Calculated properties

cubic perovskite RbZnF3 (space group #221), biaxially strained by +2% in the (110) plane by PET-OMAD-S (machine-learned potential) => strain-induced change in total energy 4.545 meV atom⁻¹, average in-plane normal stress (+ tensile, − compressive) 2.556 GPa
CdI2-type MgI2, biaxially strained by +2% in the (0001) plane, cell otherwise fixed by CHGNet 0.3.0+D3(BJ) (machine-learned potential) => strain-induced change in total energy 3.222 meV atom⁻¹, average in-plane normal stress (+ tensile, − compressive) 0.780 GPa
Bi3Se4Br (space group #12), +0.8% [010] uniaxial strain by SevenNet-l3i5+D3(BJ) (machine-learned potential) => strain-induced change in total energy 0.260 meV atom⁻¹, stress along the uniaxial loading direction (positive for tension) 0.367 GPa
ordered In0.75Ga0.25N (space group #6), biaxially strained by +2% in the (001) plane, cell otherwise fixed by PBEsol+D3(BJ) => strain-induced change in total energy 10.84 meV atom⁻¹, average in-plane normal stress (+ tensile, − compressive) 5.756 GPa
LiInO2 (space group I41/amd), -1% uniaxial strain along [001] by DFT (PBE) => strain-induced change in total energy 0.243 meV atom⁻¹, stress along the uniaxial loading direction (positive for tension) -0.626 GPa
ordered InAl0.5Ga0.5O3 (space group #8), biaxially strained by +1.5% in the (100) plane by PET-OMat-S (machine-learned potential) => strain-induced change in total energy 1.890 meV atom⁻¹, average in-plane normal stress (+ tensile, − compressive) 2.165 GPa
CoNiGeSi (space group P21), +2% biaxial strain in the (001) plane, other dimensions held by PET-OMat-S (machine-learned potential) => strain-induced change in total energy 10.26 meV atom⁻¹, average in-plane normal stress (+ tensile, − compressive) 6.415 GPa
anatase-type ZrO2 (space group #141), biaxially strained by -3% in the (110) plane, cell otherwise fixed by rigid-ion Morse (force field) => strain-induced change in total energy 34.96 meV atom⁻¹, average in-plane normal stress (+ tensile, − compressive) -13.95 GPa
LiYPCl (space group #160), biaxially strained by +1.5% in the (0001) plane by PET-MAD-S 1.6+D3(BJ) (machine-learned potential) => strain-induced change in total energy 3.317 meV atom⁻¹, average in-plane normal stress (+ tensile, − compressive) 1.570 GPa
ordered Zr0.25Ti0.75N (space group #65), +1% [100] uniaxial strain by CHGNet 0.3.0 (machine-learned potential) => strain-induced change in total energy 0.504 meV atom⁻¹, stress along the uniaxial loading direction (positive for tension) 1.544 GPa
ZrWS2 (space group #25), -1% [010] uniaxial strain by DFT (PBE) (remark: doubtful) => strain-induced change in total energy 1.291 meV atom⁻¹
PbZnSSe (space group P3m1), -1.5% uniaxial strain along [0001] by rev-vdW-DF2 => strain-induced change in total energy 0.356 meV atom⁻¹, stress along the uniaxial loading direction (positive for tension) -0.210 GPa
Ta3SnS6 (space group P63/mcm), -3% biaxial strain in the (0001) plane by CHGNet 0.3.0 (machine-learned potential) => strain-induced change in total energy 17.04 meV atom⁻¹, average in-plane normal stress (+ tensile, − compressive) -4.317 GPa
B3PAs2 (space group Imm2), +2.4% biaxial strain in the (100) plane, other dimensions held by GFN1-xTB (tight binding) => strain-induced change in total energy 17.56 meV atom⁻¹, average in-plane normal stress (+ tensile, − compressive) 8.731 GPa
Li2H6SeSO10 (space group #1), biaxially strained by +0.8% in the (010) plane by MACE-MPA-0 (machine-learned potential) => strain-induced change in total energy 0.210 meV atom⁻¹, average in-plane normal stress (+ tensile, − compressive) 0.373 GPa
Y2CoGa8 (space group #123), biaxially strained by +1.6% in the (110) plane by MACE-MPA-0 (machine-learned potential) => strain-induced change in total energy 4.346 meV atom⁻¹, average in-plane normal stress (+ tensile, − compressive) 2.315 GPa